Computed values

formula & symmetry & theory & volume [Å³ per atom] \\
\hline
TlGaNH & P3m1, trigonal & HSE06+D3 & 15.1 \\
BaGa$_2$Se$_4$ & Cccm, orthorhombic & r²SCAN & 29.4 \\